Computed values

compound & symmetry & system & functional & theoretical largest gap near E$_{F}$ [eV] & theoretical energy gap between occupied and unoccupied states [eV] \\
\hline
Zn4HfSnO8 & P2/m & F substituting for O (next to 2 Sn and 2 Zn), 1 in 16 & r²SCAN+D3(BJ)-ATM & 1.919 & 0.000 \\